We ran HSE on the (010) surface of Ru2Co3Ni2 in Cm (8.9 Å film) and found that its net magnetic moment is 1.62 μB/atom.
When a (100)-oriented film of NbPt (~9 Å thick, outermost Nb replaced by Ti) is calculated with r²SCAN, the work function is 4.34 eV.
We ran PET-OMAD-S (machine-learned potential) on ullmannite-type IrBiS and found that its volume is 19.2 Å³/atom.
We ran GGA-PBEsol on SrCa2Pd2 in P4/mbm and found that its volume is 25.7 Å³/atom.